Computed values

Q: What does r2SCAN+rVV10 give for an O dangling bond (backed by two Hf) with Cl in place of the O near the interface of amorphous HfO2 on monolayer MoS2 (distance from interface 1 into the amorphous HfO2: 1.2 Å) (remark: one site in one model; not checked against measurements)?
A: The passivation reaction energy (negative if exothermic) exchanging atoms with Cl2 molecules and O2 molecules (Fermi level at mid-gap of monolayer MoS2) is -0.12 eV.

Task: estimate the RPBE result for an O vacancy near the interface of SiO2 on the polar faces of 4H-SiC (2.6 Å into the amorphous SiO2 from interface 2, the C face, (000-1), of 4H-SiC against SiO2, total charge 0, reaction: Si-Si + H2O → Si-OH + H-Si) (remark: one path at one site in one model; the top is that of the reactants' approach, before the bond breaks; the bond breaks after this top; not checked against measurements).
Answer: ETS − E(site⁰) − E(H2O, gas) 1.56 eV